Relaxed structures from a DFT study of these cases:
- Al on Zn's site with added H near the interface of amorphous Al2O3 on ZnO(11-20)
- Al on Zn's site near the interface of amorphous Al2O3 on ZnO(11-20)

They can include metastable forms and reference structures, such as a clean host or a free molecule. Learned potentials proposed many of the starting structures, and made any amorphous part.

A periodic cell (Al51O139Zn63, net moment 1 μB), relaxed in r2SCAN:
253
Lattice="11.2082 0 0 0 10.4233 0 0 0 24.4161" pbc="T T T"
Zn 7.522 2.718 0.261
O 3.935 7.177 0.511
O 9.673 1.751 0.589
Zn 3.822 5.177 0.623
O 7.555 10.073 0.59
Zn 9.551 10.218 0.601
O 7.538 4.638 0.681
O 3.779 2.096 0.849
Zn 1.86 2.637 0.802
O 1.86 4.636 0.753
O 9.464 7.301 0.841
Zn 1.984 7.927 0.78
Zn 7.627 7.959 0.823
O 1.99 9.829 0.806
Zn 3.735 0.087 0.948
Zn 9.296 5.269 0.948
O 6.725 2.102 2.183
Zn 6.635 5.221 2.25
Zn 6.729 0.146 2.308
Zn 10.341 2.532 2.264
O 4.725 4.662 2.286
Zn 4.82 7.82 2.259
O 4.875 9.811 2.346
O 1.035 1.977 2.394
Zn 4.88 2.696 2.404
O 10.402 4.531 2.367
O 1.122 7.192 2.434
O 6.677 7.22 2.352
Zn 10.476 7.828 2.438
O 10.379 9.785 2.35
Zn 1.032 10.411 2.363
Zn 1.031 5.238 2.476
O 9.472 1.97 3.936
Zn 7.612 2.632 3.857
O 7.582 4.605 3.91
O 3.909 7.216 3.909
O 7.609 9.801 3.903
O 3.907 1.972 3.954
Zn 2.026 2.575 3.991
O 2.022 4.556 4.007
Zn 3.871 5.237 3.959
Zn 9.458 5.173 4
O 9.486 7.156 4
Zn 2.043 7.844 4.032
Zn 7.621 7.815 3.965
O 2.03 9.816 3.995
Zn 3.909 10.41 3.975
Zn 9.479 10.416 3.976
O 6.713 1.964 5.516
Zn 6.694 5.193 5.545
Zn 4.843 7.793 5.548
O 1.093 1.951 5.614
Zn 4.847 2.595 5.568
Zn 10.425 2.562 5.555
O 10.43 4.541 5.593
O 4.818 4.575 5.563
Zn 1.085 5.177 5.625
O 1.102 7.158 5.629
O 6.705 7.173 5.593
Zn 10.435 7.781 5.601
O 4.849 9.772 5.593
O 10.421 9.763 5.596
Zn 1.08 10.397 5.607
Zn 6.721 10.409 5.55
Zn 7.662 2.554 7.135
O 7.643 4.532 7.149
O 3.913 1.938 7.189
O 9.525 1.913 7.202
Zn 2.04 2.574 7.217
O 2.04 4.55 7.238
Zn 9.518 5.145 7.229
Zn 3.903 5.178 7.19
O 9.515 7.129 7.226
O 3.92 7.165 7.193
Zn 2.038 7.766 7.239
Zn 7.653 7.764 7.203
O 2.039 9.746 7.22
O 7.637 9.745 7.181
Zn 3.89 10.391 7.166
Zn 9.521 10.357 7.247
Zn 6.714 5.156 8.748
O 6.741 1.902 8.784
Zn 10.479 2.514 8.807
Zn 4.892 2.553 8.764
O 4.84 4.516 8.821
O 10.469 4.493 8.841
Zn 10.469 7.739 8.817
Zn 4.862 7.762 8.787
Zn 1.115 10.375 8.827
Zn 6.749 10.353 8.806
O 1.16 1.923 8.878
Zn 1.118 5.137 8.871
O 1.142 7.133 8.901
O 6.717 7.141 8.858
O 10.48 9.72 8.883
O 4.784 9.795 8.905
O 7.67 4.484 10.316
O 3.985 1.744 10.391
O 9.591 1.82 10.446
Zn 7.74 2.506 10.353
Zn 3.914 5.154 10.418
O 3.96 7.134 10.428
O 9.555 7.062 10.425
O 7.67 9.68 10.392
O 2.247 9.78 10.396
Al 3.936 10.372 10.358
Zn 2.111 2.534 10.482
O 2.061 4.51 10.496
Zn 9.549 5.067 10.485
Zn 7.699 7.712 10.456
Zn 2.093 7.753 10.472
Zn 9.56 10.25 10.562
O 4.837 9.797 11.796
O 6.791 1.823 12.026
Zn 10.647 2.365 12.002
Zn 6.816 5.085 11.98
Zn 4.882 7.731 12.049
O 1.329 1.778 12.15
Zn 4.906 2.493 12.057
O 10.532 4.34 12.081
O 4.906 4.494 12.059
Zn 10.467 7.597 12.072
Zn 6.801 10.22 12.107
Zn 1.158 5.087 12.215
O 6.716 7.072 12.243
O 1.236 7.161 12.231
O 10.562 9.584 12.199
Zn 1.21 10.241 12.164
O 8.009 4.127 13.123
O 9.22 6.499 13.195
O 8.111 9.24 13.156
O 2.682 9.397 13.206
O 9.312 1.528 13.41
O 3.746 1.619 13.369
Al 7.764 2.442 13.408
O 2.48 4.177 13.377
O 3.774 6.779 13.402
Al 4.144 10.338 13.489
Al 9.66 4.817 13.645
Al 4.023 5.016 13.569
Al 7.857 7.551 13.574
Al 2.302 7.743 13.589
Al 2.19 2.411 13.767
Al 9.61 9.932 13.901
O 0.216 5.551 14.348
O 5.625 9.98 14.288
O 0.571 2.882 14.353
O 11.117 0.264 14.604
O 6.788 2.001 14.8
Al 10.395 1.951 14.841
O 4.92 4.223 14.844
O 9.943 8.333 14.84
O 9.519 3.709 15.084
O 1.374 8.12 15.094
Al 11.152 7.071 15.161
Al 6.803 0.266 15.344
Al 1.273 4.351 15.306
O 7.506 7.332 15.322
O 8.561 10.391 15.498
O 2.459 0.362 15.697
O 2.728 5.551 15.71
Al 1.004 9.862 15.714
O 2.518 2.986 15.757
Al 6.164 3.225 15.935
O 6.867 4.864 16.247
Al 3.782 4.157 16.25
O 4.958 7.729 16.311
Al 8.964 7.79 16.272
Al 6.288 6.532 16.422
O 10.14 1.818 16.604
O 10.296 6.65 16.642
Al 9.967 3.574 16.792
Al 3.169 1.511 16.856
O 4.656 2.684 16.913
O 0.36 4.367 16.884
O 6.309 0.077 17.016
Al 3.428 6.75 16.977
Al 9.45 0.184 17.083
O 11.101 9.739 17.207
O 7.274 2.749 17.34
O 4.551 5.385 17.456
Al 5.017 9.131 17.622
O 1.721 6.833 17.734
O 8.704 8.806 17.665
O 3.93 0.074 17.858
Al 7.421 4.578 17.91
Al 0.175 5.92 17.995
O 7.195 6.601 17.989
Al 7.005 1.258 18.207
O 9.188 4.441 18.151
O 2.142 1.618 18.419
O 3.88 7.895 18.41
O 8.659 0.741 18.609
O 2.775 4.173 18.861
Al 7.585 8.103 18.865
Al 11.103 9.042 18.864
Al 4.499 4.517 19.037
Al 1.316 3.067 19.102
O 10.675 7.319 19.13
O 6.144 9.132 19.125
Al 2.824 0.166 19.203
O 6.255 4.184 19.224
Al 2.36 7.672 19.156
O 1.632 9.264 19.307
O 10.856 2.399 19.362
O 0.384 4.763 19.414
Al 9.959 3.961 19.753
O 6.272 1.489 19.898
Al 9.671 1.272 20.082
O 10.378 9.961 20.191
O 8.632 2.786 20.304
Al 5.719 10.274 20.442
Al 6.958 3.145 20.515
O 2.176 6.659 20.494
O 8.142 7.745 20.49
Al 2.314 4.822 20.675
Al 9.786 6.973 20.655
O 3.913 10.322 20.657
O 4.182 4.751 20.781
O 1.769 3.05 20.869
O 9.464 5.241 20.911
O 6.864 4.392 21.801
O 11.028 7.65 21.77
O 6.636 9.667 21.828
O 1.376 0.18 22.027
O 10.13 1.188 21.968
Al 10.872 9.942 21.961
Al 5.275 5.094 22.109
O 5.449 6.856 22.139
Al 7.095 7.799 22.113
Al 1.643 1.986 22.212
Al 1.597 7.109 22.154
Al 3.133 10.129 22.346
O 1.815 5.283 22.367
Al 8.639 4.952 22.518
O 2.927 8.289 22.533
O 3.296 1.591 22.724
O 8.477 6.808 22.773
O 8.771 3.304 23.104
Al 10.109 2.277 23.373
Al 4.573 7.937 23.409
O 10.159 9.238 23.444
O 0.665 2.788 23.497
O 4.613 4.184 23.501
O 6.121 1.588 23.62
O 10.288 5.332 23.598
Al 10.219 7.377 23.56
O 4.512 9.824 23.577
Al 6.356 10.179 23.604
Al 4.551 2.408 23.676
Al 0.831 5.087 23.778
O 6.388 8.262 23.802
O 0.868 6.999 23.919

A periodic cell (Al51O139Zn63, net moment 1 μB), relaxed in r2SCAN:
253
Lattice="11.2082 0 0 0 10.4233 0 0 0 24.4161" pbc="T T T"
Zn 7.534 2.71 0.261
O 3.937 7.173 0.51
O 9.647 1.747 0.585
Zn 3.819 5.173 0.628
O 7.553 10.071 0.595
Zn 9.545 10.213 0.599
O 7.538 4.633 0.675
O 3.774 2.093 0.845
Zn 1.853 2.632 0.791
O 1.856 4.636 0.757
O 9.461 7.302 0.842
Zn 1.991 7.93 0.785
Zn 7.625 7.96 0.832
O 1.987 9.832 0.788
Zn 3.732 0.087 0.945
Zn 9.291 5.271 0.948
O 6.716 2.099 2.175
Zn 6.63 5.212 2.244
Zn 6.721 0.145 2.309
Zn 10.331 2.528 2.254
O 4.721 4.657 2.289
Zn 4.817 7.814 2.262
O 4.87 9.804 2.337
O 10.376 9.78 2.344
Zn 1.026 10.409 2.347
O 1.023 1.973 2.38
Zn 4.873 2.692 2.401
O 10.396 4.527 2.364
O 1.118 7.187 2.426
O 6.671 7.21 2.351
Zn 10.473 7.825 2.44
Zn 1.023 5.235 2.478
O 3.896 1.964 3.945
O 9.456 1.961 3.918
Zn 7.599 2.625 3.852
O 7.571 4.597 3.907
O 3.901 7.208 3.906
O 7.601 9.791 3.897
Zn 2.017 2.569 3.97
O 2.016 4.548 4.002
Zn 3.863 5.23 3.961
Zn 9.446 5.167 3.995
O 9.476 7.148 3.994
Zn 2.037 7.838 4.027
Zn 7.612 7.805 3.966
O 2.021 9.807 3.975
Zn 3.899 10.403 3.963
Zn 9.468 10.409 3.966
O 6.696 1.952 5.503
Zn 10.406 2.554 5.535
Zn 6.682 5.182 5.543
Zn 4.832 7.781 5.55
Zn 6.71 10.396 5.544
O 1.071 1.938 5.579
Zn 4.834 2.587 5.561
O 10.415 4.532 5.587
O 4.806 4.565 5.564
Zn 1.069 5.17 5.614
O 1.087 7.148 5.615
O 6.694 7.16 5.589
Zn 10.421 7.771 5.598
O 4.84 9.76 5.57
O 10.406 9.751 5.583
Zn 1.062 10.385 5.584
Zn 7.634 2.537 7.129
O 7.624 4.516 7.149
Zn 3.872 10.383 7.138
O 3.892 1.932 7.175
O 9.498 1.899 7.171
Zn 2.024 2.569 7.164
O 2.026 4.542 7.224
Zn 9.496 5.134 7.219
Zn 3.893 5.163 7.197
O 3.91 7.148 7.19
O 9.499 7.117 7.219
Zn 2.031 7.751 7.221
Zn 7.634 7.752 7.203
O 2.025 9.728 7.186
O 7.624 9.731 7.17
Zn 9.504 10.344 7.235
Zn 6.687 5.143 8.745
O 1.127 1.901 8.806
O 6.708 1.872 8.767
Zn 4.864 2.521 8.765
Zn 10.453 2.508 8.763
O 4.821 4.483 8.824
O 10.452 4.485 8.833
Zn 10.451 7.731 8.809
Zn 4.84 7.755 8.799
O 4.749 9.789 8.844
Zn 6.719 10.317 8.802
Zn 1.12 10.351 8.799
Zn 1.102 5.135 8.851
O 1.123 7.126 8.883
O 6.697 7.126 8.852
O 10.483 9.709 8.861
Zn 2.119 2.541 10.343
Zn 7.678 2.498 10.336
O 7.647 4.475 10.316
O 3.967 1.713 10.409
O 9.528 1.812 10.382
Zn 3.921 5.116 10.444
O 3.95 7.081 10.424
O 9.54 7.057 10.424
Zn 2.11 7.733 10.435
O 7.694 9.659 10.362
O 2.245 9.76 10.381
Al 3.958 10.326 10.365
O 2.043 4.504 10.477
Zn 9.52 5.067 10.466
Zn 7.668 7.697 10.456
Zn 9.552 10.243 10.525
O 4.953 9.666 11.629
Zn 10.54 2.384 11.915
O 1.222 1.795 11.981
O 6.782 1.814 12.036
Zn 6.787 5.062 11.987
Zn 4.879 2.392 12.119
O 10.524 4.35 12.071
O 4.897 4.438 12.086
Zn 10.455 7.618 12.057
Zn 4.871 7.78 12.057
Zn 1.212 10.219 12.102
Zn 6.747 10.202 12.058
Zn 1.134 5.151 12.178
O 6.718 7.047 12.249
O 1.231 7.198 12.219
O 10.536 9.605 12.194
O 8.017 4.125 13.122
O 9.234 6.521 13.215
O 8.041 9.283 13.201
O 2.671 9.441 13.223
O 2.464 4.223 13.323
O 9.329 1.532 13.406
O 3.595 1.664 13.417
Al 7.767 2.438 13.404
Al 2.058 2.503 13.417
O 3.778 6.783 13.392
Al 9.666 4.83 13.639
Al 4.021 5.019 13.586
Al 7.848 7.562 13.561
Al 2.319 7.764 13.563
Al 9.601 9.961 13.89
Al 3.741 0.075 14.18
O 0.234 5.537 14.346
O 0.641 2.865 14.367
O 5.392 10.088 14.471
O 11.15 0.285 14.598
O 6.808 1.999 14.803
Al 10.425 1.972 14.83
O 9.982 8.37 14.816
O 4.901 4.191 14.859
O 9.548 3.7 15.062
Al 11.164 7.068 15.137
O 1.399 8.12 15.092
O 7.531 7.368 15.323
Al 6.765 0.262 15.355
Al 1.294 4.327 15.363
O 8.551 10.385 15.508
O 2.601 0.292 15.646
O 2.757 5.546 15.686
Al 1.014 9.845 15.692
Al 6.178 3.23 15.929
O 2.45 3.026 16.049
O 6.862 4.883 16.243
Al 8.997 7.85 16.248
Al 3.79 4.145 16.293
O 4.972 7.72 16.321
Al 6.327 6.562 16.413
O 10.152 1.828 16.591
O 10.304 6.691 16.626
Al 9.938 3.582 16.792
Al 3.182 1.561 16.929
O 4.705 2.653 16.91
O 0.308 4.403 16.88
Al 3.44 6.738 16.975
O 6.335 0.079 17.053
Al 9.458 0.207 17.08
O 11.138 9.762 17.192
O 7.306 2.773 17.333
O 4.533 5.367 17.49
Al 5.029 9.132 17.638
O 1.729 6.811 17.727
O 8.743 8.818 17.68
O 3.923 0.07 17.862
Al 7.413 4.603 17.917
Al 0.163 5.923 17.987
O 7.197 6.611 17.996
Al 7.022 1.285 18.211
O 9.179 4.462 18.156
O 3.876 7.897 18.406
O 2.136 1.585 18.468
O 8.673 0.758 18.607
O 2.784 4.15 18.915
Al 7.604 8.112 18.868
Al 11.104 9.04 18.852
Al 1.317 3.061 19.124
Al 4.501 4.524 19.075
O 10.681 7.317 19.124
O 6.15 9.119 19.139
Al 2.83 0.132 19.227
O 6.258 4.185 19.234
Al 2.358 7.648 19.151
O 1.631 9.24 19.307
O 10.855 2.402 19.353
O 0.384 4.763 19.409
Al 9.963 3.967 19.75
O 6.283 1.492 19.902
Al 9.68 1.275 20.085
O 10.385 9.962 20.177
O 8.639 2.791 20.306
Al 5.736 10.273 20.448
Al 6.968 3.149 20.526
O 2.183 6.646 20.498
O 8.158 7.75 20.492
Al 2.322 4.811 20.702
Al 9.798 6.974 20.655
O 3.93 10.307 20.664
O 4.191 4.748 20.816
O 1.745 3.05 20.898
O 9.475 5.245 20.914
O 6.878 4.397 21.81
O 11.038 7.666 21.764
O 6.652 9.669 21.833
O 1.385 0.161 22.015
O 10.137 1.177 21.962
Al 10.877 9.926 21.951
Al 5.291 5.095 22.132
O 5.462 6.856 22.143
Al 7.105 7.801 22.117
Al 1.64 1.964 22.221
Al 1.605 7.114 22.152
O 1.819 5.289 22.384
Al 3.142 10.12 22.351
Al 8.652 4.954 22.52
O 2.938 8.283 22.533
O 3.301 1.582 22.721
O 8.487 6.81 22.773
O 8.787 3.305 23.099
Al 10.112 2.263 23.372
Al 4.582 7.933 23.412
O 10.153 9.239 23.44
O 0.667 2.741 23.514
O 4.623 4.18 23.515
O 6.125 1.587 23.616
O 10.294 5.338 23.603
Al 10.215 7.383 23.562
O 4.519 9.819 23.579
Al 6.361 10.178 23.607
Al 4.553 2.403 23.677
Al 0.835 5.123 23.795
O 6.395 8.261 23.803
O 0.867 7.016 23.918

A periodic cell (Al51O139Zn63, charge +1), relaxed in r2SCAN:
253
Lattice="11.2082 0 0 0 10.4233 0 0 0 24.4161" pbc="T T T"
Zn 7.514 2.711 0.254
O 3.935 7.17 0.519
O 9.677 1.741 0.594
Zn 3.822 5.169 0.619
O 7.555 10.06 0.6
Zn 9.55 10.209 0.597
O 7.54 4.614 0.718
Zn 1.854 2.626 0.797
O 1.86 4.627 0.758
O 9.462 7.287 0.845
Zn 1.981 7.919 0.773
Zn 7.626 7.94 0.818
O 1.993 9.818 0.83
Zn 3.739 0.08 0.941
O 3.775 2.09 0.854
Zn 9.299 5.252 0.936
O 6.714 2.091 2.206
Zn 6.726 0.136 2.308
Zn 10.336 2.53 2.261
O 4.719 4.659 2.296
Zn 6.628 5.218 2.262
Zn 4.816 7.817 2.254
O 1.032 1.976 2.402
Zn 4.873 2.691 2.402
O 10.401 4.528 2.377
O 1.118 7.187 2.442
O 6.673 7.216 2.362
Zn 10.473 7.822 2.431
O 4.869 9.807 2.356
O 10.376 9.78 2.36
Zn 1.026 10.411 2.368
Zn 1.03 5.234 2.47
O 9.469 1.973 3.945
Zn 7.609 2.634 3.859
O 7.579 4.606 3.929
O 3.906 7.22 3.918
O 7.606 9.803 3.918
O 3.901 1.976 3.966
Zn 2.02 2.58 3.989
O 2.017 4.561 4.016
Zn 3.864 5.241 3.958
Zn 9.455 5.177 3.996
O 9.483 7.16 4.008
Zn 2.039 7.849 4.027
Zn 7.619 7.817 3.965
O 2.026 9.819 4.01
Zn 3.904 10.414 3.972
Zn 9.475 10.418 3.974
O 6.71 1.974 5.53
Zn 4.841 7.804 5.546
O 1.09 1.962 5.622
Zn 4.844 2.605 5.569
Zn 10.422 2.573 5.555
O 4.813 4.586 5.571
O 10.425 4.552 5.6
Zn 1.078 5.188 5.624
Zn 6.689 5.204 5.551
O 1.099 7.169 5.637
O 6.702 7.184 5.604
Zn 10.433 7.792 5.6
O 4.844 9.783 5.601
O 10.416 9.774 5.605
Zn 1.074 10.409 5.611
Zn 6.716 10.419 5.553
Zn 7.66 2.568 7.142
O 9.524 1.928 7.207
O 3.91 1.954 7.195
Zn 2.037 2.589 7.22
O 7.639 4.547 7.156
O 2.035 4.565 7.239
Zn 3.897 5.191 7.193
Zn 9.512 5.159 7.232
O 9.514 7.144 7.228
O 3.918 7.179 7.195
Zn 2.037 7.781 7.241
Zn 7.652 7.779 7.208
O 2.034 9.761 7.225
O 7.633 9.759 7.187
Zn 3.884 10.407 7.168
Zn 9.515 10.372 7.252
O 6.739 1.916 8.787
Zn 10.477 2.528 8.814
Zn 4.891 2.566 8.77
O 4.837 4.529 8.818
O 10.464 4.508 8.839
Zn 6.711 5.169 8.756
Zn 4.862 7.775 8.789
Zn 10.467 7.753 8.821
Zn 1.11 10.389 8.835
Zn 6.746 10.368 8.816
O 1.158 1.938 8.878
Zn 1.113 5.149 8.874
O 1.14 7.146 8.899
O 6.716 7.155 8.86
O 10.476 9.734 8.883
O 4.782 9.807 8.899
O 7.669 4.492 10.312
O 3.984 1.753 10.385
O 9.59 1.827 10.442
Zn 7.74 2.514 10.365
Zn 3.913 5.16 10.425
O 3.958 7.139 10.419
O 9.552 7.071 10.418
O 7.666 9.691 10.393
O 2.246 9.785 10.386
Al 3.933 10.38 10.357
Zn 2.109 2.541 10.492
O 2.062 4.516 10.484
Zn 9.545 5.075 10.493
Zn 7.697 7.724 10.467
Zn 2.092 7.762 10.477
Zn 9.555 10.257 10.572
O 4.835 9.794 11.785
O 6.791 1.824 12.022
Zn 10.649 2.364 12.01
O 4.91 4.495 12.049
Zn 6.818 5.086 11.988
Zn 4.878 7.737 12.05
O 1.328 1.775 12.142
Zn 4.909 2.494 12.068
O 10.536 4.341 12.069
Zn 10.464 7.595 12.079
Zn 6.793 10.22 12.128
Zn 1.16 5.084 12.219
O 6.714 7.074 12.229
O 1.235 7.158 12.219
O 10.567 9.581 12.186
Zn 1.21 10.242 12.179
O 8.017 4.119 13.108
O 8.123 9.23 13.138
O 9.213 6.489 13.173
O 2.686 9.385 13.191
O 9.315 1.522 13.401
O 3.745 1.612 13.359
Al 7.769 2.438 13.409
O 2.487 4.166 13.352
O 3.772 6.774 13.386
Al 4.141 10.334 13.492
Al 9.664 4.814 13.641
Al 4.022 5.013 13.565
Al 7.859 7.546 13.57
Al 2.299 7.735 13.585
Al 2.196 2.409 13.78
Al 9.611 9.923 13.903
O 0.566 2.883 14.338
O 0.216 5.551 14.339
O 5.642 9.979 14.261
O 11.123 0.257 14.592
Al 10.397 1.945 14.836
O 6.789 1.995 14.795
O 4.923 4.215 14.832
O 9.942 8.318 14.83
O 9.516 3.702 15.076
O 1.377 8.118 15.088
Al 11.158 7.068 15.168
Al 6.806 0.261 15.341
Al 1.267 4.348 15.307
O 7.505 7.323 15.313
O 8.564 10.383 15.488
O 2.469 0.361 15.67
O 2.517 2.98 15.735
O 2.729 5.544 15.694
Al 1.01 9.86 15.71
Al 6.166 3.217 15.934
Al 3.783 4.149 16.239
O 6.868 4.856 16.242
O 4.957 7.721 16.303
Al 8.962 7.777 16.27
Al 6.287 6.524 16.417
O 10.141 1.809 16.596
O 10.296 6.641 16.641
Al 3.175 1.498 16.849
Al 9.963 3.565 16.788
O 4.652 2.673 16.898
O 0.357 4.36 16.878
O 6.309 0.067 17.01
Al 3.429 6.741 16.973
Al 9.451 0.175 17.08
O 11.107 9.734 17.2
O 7.273 2.739 17.336
O 4.549 5.373 17.446
Al 5.018 9.118 17.621
O 1.723 6.823 17.727
O 8.707 8.801 17.659
O 3.925 0.059 17.846
Al 7.421 4.572 17.907
Al 0.177 5.912 17.994
O 7.199 6.598 17.98
O 9.187 4.432 18.147
Al 7.006 1.248 18.205
O 2.143 1.61 18.408
O 3.884 7.879 18.408
O 8.661 0.734 18.605
O 2.775 4.164 18.86
Al 7.589 8.098 18.863
Al 11.108 9.038 18.862
Al 4.498 4.513 19.034
Al 1.317 3.057 19.1
O 10.68 7.315 19.125
O 6.147 9.126 19.122
Al 2.826 0.158 19.197
O 6.255 4.18 19.219
Al 2.362 7.662 19.152
O 1.636 9.255 19.303
O 10.857 2.389 19.358
O 0.384 4.754 19.41
Al 9.96 3.951 19.748
O 6.273 1.48 19.894
Al 9.672 1.264 20.081
O 10.381 9.955 20.19
O 8.633 2.779 20.305
Al 5.721 10.266 20.441
Al 6.958 3.137 20.508
O 2.174 6.65 20.492
O 8.145 7.736 20.489
Al 9.791 6.965 20.647
Al 2.316 4.813 20.673
O 3.914 10.315 20.653
O 4.183 4.742 20.78
O 1.769 3.04 20.868
O 9.467 5.234 20.906
O 6.865 4.381 21.799
O 11.026 7.638 21.772
O 6.634 9.658 21.832
O 1.376 0.17 22.03
O 10.131 1.181 21.972
Al 10.871 9.935 21.962
Al 5.275 5.085 22.106
O 5.449 6.847 22.143
Al 7.095 7.789 22.112
Al 1.643 1.977 22.21
Al 1.597 7.099 22.15
Al 3.134 10.12 22.34
O 1.821 5.274 22.368
Al 8.637 4.943 22.503
O 2.926 8.28 22.537
O 3.295 1.583 22.728
O 8.47 6.793 22.781
O 8.77 3.303 23.117
Al 10.109 2.271 23.374
Al 4.572 7.927 23.408
O 10.16 9.226 23.448
O 0.667 2.78 23.502
O 4.618 4.177 23.507
O 6.12 1.578 23.637
O 10.291 5.323 23.599
Al 10.218 7.364 23.557
O 4.51 9.815 23.58
Al 6.356 10.168 23.607
Al 4.549 2.4 23.678
Al 0.834 5.077 23.775
O 6.386 8.254 23.806
O 0.868 6.989 23.921
